Computed values

a single Pt-for-Si substitution 0.6 Å under the mixed Co–Si termination of CoSi(100) was studied in r2SCAN+rVV10 on rescaled rev-vdW-DF2 geometries (remark: the same calculation in rev-vdW-DF2 missed its lab check on pure metals; the slab may have a lower magnetic state), where its energy change on moving the impurity to this site from an equivalent site 4.4 Å below the surface equals -0.68 eV. Within DFT (r2SCAN), the CsCl-type RuAl(110) / about 10 Å of melt-quenched W2C / CsCl-type RuAl(110) junction (lowest total energy among 3 small samples, stack order bottom → top, close-packed rows aligned parallel) (remark: a learned potential made the glass) is found to have a mean net Bader charge on interlayer W of 0.73 e and a mean net Bader charge on interlayer C of -1.56 e. In-doped wurtzite GaN with In on 8.33% of cation sites ((0001) layer biaxially strained by +1%, one Ga44In4N48 quasirandom cell, no configurational averaging) was studied in DFT (LDA) (remark: not checked against measurements), where its √(C_33^D/ρ) equals 7.73 km s⁻¹. An O atom (bonded to 2 In and 2 Ga at 1.90 to 2.33 Å) in amorphous In-Ga-Zn-O (In:Ga:Zn = 2:2:1) (no defects, quench #1) was studied in HSE06 on r2SCAN geometries (remark: such values missed their lab check; a learned potential made the glass), where its oxygen-17 quadrupolar coupling C_Q equals -1.85 MHz. Within hybrid DFT (HSE06), As on Hf's site in monoclinic HfO2 [P21/c] (net spin 0 μB at charge +1 and 1 μB at charge 0) (remark: one charge is never the lowest (negative U); the host also self-traps holes; such values missed their lab check) is found to have an emission FWHM at 0 K for hole capture in charge state 0 of 0.50 eV. hydrogen interstitial (H_i) in a-In-Ga-Zn-O with In:Ga:Zn = 10:1:1 (E_F at CBM, ½H2 as reference state, 177-atom structure no. 2) was studied in DFT (r2SCAN) (remark: a learned potential made the glass; not checked against measurements; the trap may ionise in a larger cell; includes a lasting rearrangement of the glass), where its lowest formation energy over all sites for a hydroxyl next to two trapped electrons at charge -1 equals 1.03 eV. The reaction Si-C + NH3 → Si-NH2 + H-C of one molecule with one Si-C bond in amorphous SiBCN with 8 at.% H (Si28B24N54C8H10 model) (single representative site, Si-C length 1.81 Å, attacked Si coordination 2 N + 2 C, leaving C coordination 2 B + 2 Si, angles at C of 81, 104 and 132 deg to the bond, intact molecule beside it) was studied in r2SCAN+rVV10 (remark: the glass is a bond-switching model), where its distance of the departing carbon atom from the attacked silicon atom equals 1.81 Å, its Si(attacked)–N(molecule) distance equals 4.39 Å, its distance between the N of the molecule and the transferred H equals 1.02 Å and its C···H distance (leaving atom to transferred atom) equals 3.37 Å. SiCl4 adsorption on fluorinated bixbyite In2O3(111), F coverage 10.1 nm⁻² (coverage 0.56 per nm², reacted: split into SiFCl2 (with F from the surface, on In and O) and 2 × Cl (on In), 2 Si-Cl bonds opened) was studied in RPBE-D3//r2SCAN+rVV10 (remark: not checked against measurements; one of several forms of this termination; other products may be lower), where its energy change on reactive adsorption of the gas-phase molecule (negative if exothermic) equals -1.20 eV. Within ωB97X-D3(BJ), the protolytic elimination of CH3CHCH2 from Co(CH2CHCH2)(CO)3 + HCOOH to form Co(HCOO)(CO)3 in the gas phase is found to have an activation entropy ΔS‡ at 298 K and 1 bar for the singlet pathway from isolated reactants of -162.9 J/(mol K) and a ΔZPE‡ (singlet, relative to separated reactants) of -12.4 kJ/mol. Within DFT (r2SCAN), a B interstitial (B_i) in WO3 [P21/c] (remark: this charge state isn't settled) is found to have a shortest B–O separation, defect charge +2 of 1.36 Å. a near-interface Si dangling bond with three N back-bonds at Si3N4 on both polar faces of Al0.25Ga0.75N (1.0 Å into the amorphous Si3N4 from interface 2, the N face, (000-1), of Al0.25Ga0.75N against Si3N4, total charge 0, reaction: Si• + HF → Si-F + H) was studied in LC-ωPBE (remark: one path at one site in one model; the released atom ends up bonded, not free; not checked against measurements), where its apparent reaction barrier measured from the isolated neutral dangling bond and gaseous HF equals -0.38 eV and its reaction energy for infinitely separated reactants and products equals -0.82 eV. Within harmonic transition-state theory on optB88-vdW//rev-vdW-DF2, CH3Cl* → CH3* + Cl* on the Al-terminated RuAl(100) surface (remark: the same calculation in rev-vdW-DF2 missed its lab check on barriers) is found to have a 200 °C forward rate constant, log10(k/s⁻¹) of 11.0, a 300 °C forward rate constant, log10(k/s⁻¹) of 11.4, a 400 °C forward rate constant, log10(k/s⁻¹) of 11.7, a lg(k_rev/s⁻¹) at 300 °C, site-normalised, unit coverages of -10.2 and a log10 γ at 300 °C, γ = reaction probability per gas-surface collision of -0.3. Within LAK with a full core hole on r2SCAN geometries, an O atom (neighbours Ga at 1.87 Å (which has 4 O), Zn at 1.90 Å (4 O), In at 2.10 Å (5 O)) in amorphous InGaZnO4 (defect-free, quenched sample 2, 1 eV broadening, energy scale calibrated to ZnO's measured peak) (remark: not checked against measurements; a learned potential made the glass) is found to have an O K-edge XANES peak height (absolute cross section, peak 1 of 2) of 0.80 Mb and a X-ray absorption cross-section σ at the 2nd of 2 O K-edge peaks of 1.01 Mb. Si-site Rh (RhSi) in zinc-blende Si0.5Ge0.5 (ordered-alloy cell, N↑ − N↓ equivalent to 1 μB with defect charge 0 and 0 μB with defect charge -1) was studied in DFT (r2SCAN) (remark: the same atoms are lower as another defect; such values missed their lab check), where its ΔE_rel at q = 0, initial geometry q = -1 equals 0.17 eV, its Huang–Rhys factor in charge state 0, starting from the geometry of charge state -1 equals 16, its 1D effective phonon energy ħΩ, charge 0, 0/-1 CCD equals 10 meV, its ΔE_rel at q = -1, initial geometry q = 0 equals 0.13 eV, its Huang–Rhys factor in charge state -1, starting from the geometry of charge state 0 equals 11 and its 1D effective phonon energy ħΩ, charge -1, 0/-1 CCD equals 12 meV. grain-boundary Si in fcc Cu (Σ13 symmetric tilt, plane (320), axis [001]) (Cu-site substitution, solute areal density 4.34 nm⁻²) was studied in DFT (r2SCAN), where its minimum Si-Cu distance equals 2.25 Å, its Si solute Bader net charge equals 0.20 e and its expansion normal to the boundary relative to the clean boundary equals 0.00 Å. the Σ25 (534)[11-2] symmetric tilt grain boundary in bcc Ta was studied in PBEsol+SOC + Landauer transport (remark: the same calculation in r2SCAN missed its lab check), where its area-specific resistance equals 0.575 fΩ m², its mean electron reflectivity equals 50.3 % and its conductance per area from the Landauer formula equals 0.8741 ×10¹⁵ S/m². the first transition state in the aqueous cleavage of the Si-O bond of Si(OSiH3)F2-OSiH3 (a cluster model of SiO2) by NH2OH (by its O) (3 further explicit waters, etchant at 1 mol/L, associative path; at this point: Si-O forms) was studied in B3LYP-D4/C-PCM, where its distance between the central Si and the leaving O equals 1.602 Å, its magnitude of the imaginary frequency ν‡ equals 104 cm-1, its d(Si–O) of the forming bond equals 2.383 Å and its forming bond–leaving group bond angle equals 80 degrees. Within LAK on r2SCAN geometries, rhombohedral InGaZnO4 (R3m) with W substituting for 25% of the Ga (3.1×10²¹ dopants per cm³) (Ga and Zn ordered into separate layers, periodic C_1h impurity centers in the neutral charge state, lattice vectors from r2SCAN before doping, SOC off) (remark: not checked against measurements; another form is close in energy, and other methods may prefer it; its carriers are neither clearly free nor bound) is found to have a mean energy of the second-lowest majority-spin W d level in the conduction band (above the valence band edge) of 3.08 eV, a bottom of the second-lowest majority-spin W d level in the conduction band (above the valence band edge) of 2.93 eV, a top of the second-lowest majority-spin W d level in the conduction band (above the valence band edge) of 3.15 eV, a filling of the second-lowest majority-spin W d level in the conduction band of 87 % and a share on W of the second-lowest majority-spin W d level in the conduction band of 71 %. Within B2GP-PLYP-D3(BJ)//ωB97X-D3(BJ), gaseous TaH2⁺ (triplet, cation of: tantalum dihydride) (remark: the singlet is spin-contaminated, so the true gap is probably about twice this) is found to have an E(singlet) − E(triplet) of 0.21 eV. Within rev-vdW-DF2, atomic Ru adsorbed on Ru(0001) precovered with 5.9 I per nm² (1.02 nm² cell) (remark: this method missed its lab check on clean surfaces) is found to have a formation energy relative to Ru(s) of 1.51 eV and a weakening of adsorption relative to the clean surface (positive if weaker) of 0.17 eV. A Ti antisite on the Al site (TiAl) in Al3Ti [I4/mmm] (Wyckoff multiplicity 2, site symmetry 4/mmm, D0_22 structure) was studied in PBEsol + dilute-defect thermodynamics (remark: not checked against measurements), where its E_f^eff (300 °C, stoichiometric) equals 1.27 eV, its effective formation energy at 300 °C with 0.2 at.% excess Al equals 2.54 eV and its effective formation energy at 300 °C with 0.2 at.% excess Ti equals 0.00 eV. the aqueous conversion of [WO(C2H2O3)(OH)2(H2O)] (distorted octahedral, singlet, ligand bound by 1 alcohol O and 1 carboxyl O) to [WO2(C2H3O3)(OH)(H2O)] (octahedral, singlet, ligand bound by 1 alcohol OH and 1 carboxyl O, protonated at coordinated alcohol O) (balanced by liquid water; ligand, in any protonation state: glycolate) was studied in r2SCAN-D4/SMD//B3LYP-D4 with no outer waters (remark: not checked against measurements), where its standard Gibbs free energy change at 25 °C equals 18.5 kJ/mol. Within ωB97M-V//ωB97X-D3(BJ), the gas-phase dissociation HtBu-amd⁺ → tBu-amd + H⁺ (parent molecule: N,N'-di-tert-butylacetamidine) (remark: not checked against measurements) is found to have a dissociation energy at 0 K of 10.27 eV. In-doped wurtzite GaN with In on 33.3% of cation sites (-3% biaxially strained (0001) film, disorder represented by a single Ga32In16N48 SQS, concerted polarization flip through the flat-layered hexagonal structure) was studied in r2SCAN+rVV10 (remark: not checked against measurements), where its polarization reversal barrier equals 630.3 meV per formula unit, its energy of the polarization-reversed state with respect to the starting state, for a fixed dopant arrangement equals 0.2 meV per formula unit and its spontaneous polarization P_s (half the switched charge along c) equals 137.3 μC cm⁻².